Calculated properties

Q: What does RPBE give for a (010) slab of Ta2O5 (Cmmm) (6.6 Å film)?
A: The surface energy per unit area is 0.5 J/m².

Q: What does GGA-PBEsol give for the (11-20) surface of TaNbC2 (P-6m2) (9.2 Å film) (remark: doubtful: it includes the strain energy of another functional's geometry)?
A: The surface energy per unit area is 2.8 J/m².

Task: estimate the GGA-PBEsol result for the (001) surface of FeGa3 (P42/mnm) (13.0 Å film).
Answer: surface energy per unit area 1.9 J/m²

Q: What does PET-OMat-S (machine-learned potential) give for the (101) surface of tetragonal TlInSe2 (I4/mcm) (10.4 Å film)?
A: The surface energy per unit area is 0.3 J/m².

Task: estimate the r2SCAN meta-GGA result for the (100) surface of In3As2Sb (I-4m2) (8.8 Å film).
Answer: surface energy per unit area 0.5 J/m²

Task: estimate the GGA-PBE result for a (110) slab of hafnon (HfSiO4) (9.3 Å film) (remark: doubtful: it includes the strain energy of another functional's geometry).
Answer: surface energy per unit area 1.2 J/m²

Task: estimate the PET-MAD-S 1.6 (machine-learned potential) result for a (110) slab of delta-TiH2 (Fm-3m) (10.9 Å film).
Answer: surface energy per unit area 1.5 J/m²

Q: What does r2SCAN meta-GGA give for a (10-10) slab of ZrN (P6_3/mmc) (11.0 Å film) (remark: doubtful: it includes the strain energy of another functional's geometry)?
A: The surface energy per unit area is 2.2 J/m².

Task: estimate the EAM (force field) result for a (110) slab of B2 CoFe (16.1 Å film).
Answer: surface energy per unit area 1.8 J/m²

Task: estimate the r2SCAN meta-GGA result for a (001) slab of TiO2 (Pnma) (4.5 Å film).
Answer: surface energy per unit area 0.8 J/m²
In experiments on TiO2 (rutile, P42/mnm), the mean surface energy is 2.2 J/m² (anhydrous surface).

Task: estimate the GGA-PBEsol result for the (110) surface of OsRhAl2 (Fm-3m) (16.9 Å film).
Answer: surface energy per unit area 2.6 J/m²

Q: What does r2SCAN meta-GGA give for a (11-20) slab of ordered Cd0.5Zn0.5Se (P3m1) (8.2 Å film)?
A: The surface energy per unit area is 0.3 J/m².

Q: What does MACE-MPA-0 (machine-learned potential) give for a (11-20) slab of ordered Hg0.8Zn0.2S (R3m) (6.2 Å film)?
A: The surface energy per unit area is 0.2 J/m².

Q: What does DFT-LDA give for the (010) surface of CdZnSSe (Pmc21) (21.1 Å film) (remark: doubtful: it includes the strain energy of another functional's geometry)?
A: The surface energy per unit area is 0.5 J/m².

Q: What does r2SCAN meta-GGA give for a (11-20) slab of MnSb (P6_3/mmc) (6.0 Å film) (remark: doubtful: it includes the strain energy of another functional's geometry)?
A: The surface energy per unit area is 0.9 J/m².

Q: What does PET-OMat-S+D3(BJ) (machine-learned potential) give for a (10-10) slab of ZnO (5.6 Å film)?
A: The surface energy per unit area is 1.1 J/m².